Calculated properties

formula  symmetry  method  remark  result
Mn2Ge  P-62m  MACE-MPA-0 (machine-learned potential)  doubtful: it relaxed to a cell whose proportions differ from the given one's by over 8%  isotropic shear modulus μ (Hill approximation) 50.16 GPa; Young's modulus (Voigt–Reuss–Hill average) 128.8 GPa; elastic constant C11 214.7 GPa; elastic constant C12 79.69 GPa; elastic constant C13 91.05 GPa; elastic constant C33 84.07 GPa
ordered PbS0.25Se0.5Te0.25  P4/mmm  DFT-PBEsol  -  isotropic shear modulus μ (Hill approximation) 28.14 GPa; Young's modulus (Voigt–Reuss–Hill average) 71.46 GPa; elastic constant C11 88.46 GPa; elastic constant C12 57.29 GPa; elastic constant C13 10.58 GPa; elastic constant C33 132.0 GPa
In4Se5S3  Cm  rVV10  -  isotropic shear modulus μ (Hill approximation) 14.38 GPa; Young's modulus (Voigt–Reuss–Hill average) 38.04 GPa; highest phonon frequency at q = 0 for the cell used in the calculation 342.9 1/cm; mixing energy relative to InSe2 and InS2 in the C2/m structure 12.87 meV per atom; ν_VRH 0.323
BaLa8Ir4  C2/m  MACE-MPA-0 (machine-learned potential)  -  isotropic shear modulus μ (Hill approximation) 12.71 GPa; Young's modulus (Voigt–Reuss–Hill average) 33.97 GPa; ν_VRH 0.336; v_L (polycrystal) 2.676 km/s; polycrystalline transverse sound velocity 1.329 km/s; Debye temperature from elastic wave velocities 134.7 K
LiAl3Cu12  Im-3m  SevenNet-l3i5 (machine-learned potential)  -  isotropic shear modulus μ (Hill approximation) 33.57 GPa; Young's modulus (Voigt–Reuss–Hill average) 92.61 GPa; highest phonon frequency at q = 0 for the cell used in the calculation 433.0 1/cm; mixing energy relative to LiCu3 and AlCu3 in the Pm-3m structure -8.897 meV per atom; ν_VRH 0.379; v_L (polycrystal) 4.918 km/s
Sc8C4S2TeSe  Imm2  PET-OMAD-S (machine-learned potential)  -  isotropic shear modulus μ (Hill approximation) 81.85 GPa; Young's modulus (Voigt–Reuss–Hill average) 198.3 GPa; highest phonon frequency at q = 0 for the cell used in the calculation 543.5 1/cm; mixing energy relative to Sc4C2SSe and Sc4C2STe in the P-6m2 structure 11.29 meV per atom; ν_VRH 0.211; v_L (polycrystal) 7.088 km/s
Ir4RhCu2  Immm  PET-OMAD-S (machine-learned potential)  -  isotropic shear modulus μ (Hill approximation) 136.6 GPa; Young's modulus (Voigt–Reuss–Hill average) 353.9 GPa; highest phonon frequency at q = 0 for the cell used in the calculation 232.5 1/cm; ν_VRH 0.295; v_L (polycrystal) 5.132 km/s; polycrystalline transverse sound velocity 2.768 km/s
HgSnBi2  R-3m  PET-OMat-S (machine-learned potential)  doubtful: it relaxed to a cell whose proportions differ from the given one's by over 8%  isotropic shear modulus μ (Hill approximation) 7.57 GPa; Young's modulus (Voigt–Reuss–Hill average) 21.30 GPa; elastic constant C11 56.16 GPa; elastic constant C12 33.95 GPa; elastic constant C13 28.86 GPa; elastic constant C33 50.96 GPa
Ta2NbW9  Immm  PET-MAD-S 1.6 (machine-learned potential)  -  isotropic shear modulus μ (Hill approximation) 105.4 GPa; Young's modulus (Voigt–Reuss–Hill average) 270.6 GPa; highest phonon frequency at q = 0 for the cell used in the calculation 221.4 1/cm; ν_VRH 0.283; v_L (polycrystal) 4.426 km/s; polycrystalline transverse sound velocity 2.433 km/s
VMnFeAl  F-43m  PET-OMat-S (machine-learned potential)  -  isotropic shear modulus μ (Hill approximation) 103.7 GPa; Young's modulus (Voigt–Reuss–Hill average) 262.1 GPa; elastic constant C11 300.8 GPa; elastic constant C12 126.7 GPa; elastic constant C44 116.6 GPa; ν_VRH 0.264
Pt4NiPd5Cu2  I4/mmm  EAM (force field)  -  isotropic shear modulus μ (Hill approximation) 60.82 GPa; Young's modulus (Voigt–Reuss–Hill average) 165.5 GPa; highest phonon frequency at q = 0 for the cell used in the calculation 224.0 1/cm; mixing energy relative to Pt2Pd3Cu and Pt2Ni3Cu in the P4/mmm structure -7.611 meV per atom; ν_VRH 0.360; v_L (polycrystal) 4.335 km/s
Li2Ba2SbBi  P-6m2  PET-OMat-S (machine-learned potential)  -  isotropic shear modulus μ (Hill approximation) 20.73 GPa; Young's modulus (Voigt–Reuss–Hill average) 49.61 GPa; elastic constant C11 60.92 GPa; elastic constant C12 12.09 GPa; elastic constant C13 16.96 GPa; elastic constant C33 36.42 GPa
CoNi3Cu3  R3m  EAM (force field)  -  isotropic shear modulus μ (Hill approximation) 68.26 GPa; Young's modulus (Voigt–Reuss–Hill average) 177.6 GPa; elastic constant C11 271.9 GPa; elastic constant C12 105.6 GPa; elastic constant C13 78.71 GPa; elastic constant C33 269.0 GPa
Sr2Si2S5O  I4/mmm  SevenNet-l3i5 (machine-learned potential)  -  isotropic shear modulus μ (Hill approximation) 38.26 GPa; Young's modulus (Voigt–Reuss–Hill average) 98.41 GPa; highest phonon frequency at q = 0 for the cell used in the calculation 634.0 1/cm; ν_VRH 0.286; v_L (polycrystal) 5.954 km/s; polycrystalline transverse sound velocity 3.260 km/s
fergusonite YNbO4  -  SevenNet-0 (machine-learned potential)  -  isotropic shear modulus μ (Hill approximation) 50.65 GPa; Young's modulus (Voigt–Reuss–Hill average) 134.5 GPa; ν_VRH 0.328; v_L (polycrystal) 6.099 km/s; polycrystalline transverse sound velocity 3.085 km/s; Debye temperature from elastic wave velocities 440.4 K
Mg5ZrTa3  Imm2  PET-OMAD-S (machine-learned potential)  -  isotropic shear modulus μ (Hill approximation) 35.32 GPa; Young's modulus (Voigt–Reuss–Hill average) 89.45 GPa; highest phonon frequency at q = 0 for the cell used in the calculation 255.9 1/cm; mixing energy relative to Mg5Zr4 and Mg5Ta4 in the I4/mmm structure 1.728 meV per atom; ν_VRH 0.266; v_L (polycrystal) 4.014 km/s